Simulation summary

Compound & Space group & System & Theory & Remark & Result \\
\hline
CdAt2 & I-42d & - & optB86b-vdW & doubtful: it includes the strain energy of another functional's geometry & formation energy -0.6 eV/atom \\
Al2Bi3Lu3N & Fmm2 & on the lattice of Lu3Sc3Al2N & DFT-HSE06 & - & density of states N(E) averaged over approximately EF ± 0.2 eV 0.350 states/eV per atom \\
Co4TiZrSc2 & P4/mmm & +3.6% biaxial strain in the (100) plane & DFT-PBEsol & - & atomic volume 15 A^3/atom \\
Pt2Te & P63/mmc & - & MS2 & - & density of states N(E) averaged over approximately EF ± 0.2 eV 0.467 states/eV per atom \\
In4HgP4Se & R3m & - & EV93 & - & average electron effective mass 0.08 m_e \\
Nb3HfSi2C6 & P3m1 & - & DFT-HSE06 & - & density of states N(E) averaged over approximately EF ± 0.4 eV 0.286 states/eV per atom \\
Ga3InN4 & R3m & - & DFT-PBEsol & - & direction-averaged hole mass mh (harmonic mean) 0.309 m_e \\
Sr2MoCdO6 & Fm-3m & - & SevenNet-l3i5 (machine-learned potential) & - & atomic volume 14 A^3/atom \\